Computed values

At the MACE-MPA-0+D3(BJ) (machine-learned potential) level, Zr2Hf2Se7Te (#6) (-0.75% uniaxial strain along [100]) shows a cell volume per atom of 24.9 Å³/atom. According to WC, TlCr (#227) has an enthalpy of formation of 0.75 eV per atom.